Formula & Case & Theory & Remark & Vertical CTL from q = +2 to q = +1 with respect to the GaN VBM [eV] & Reorganization energy in the final charge state, q = +2 → +1 [eV] & Configuration-coordinate difference ΔQ between the +2 and +1 charge states [amu^½ Å] \\
\hline
near-interface O vacancy in SiO$_2$/GaN(1$\bar{1}$00) & layer: amorphous SiO$_2$, distance from interface 2: 2.2 Å, bonded atoms: 2 Si & HSE06 & one site in one model; a metastable level; this method missed its lab check & 3.14 & 2.19 & 4.3 \\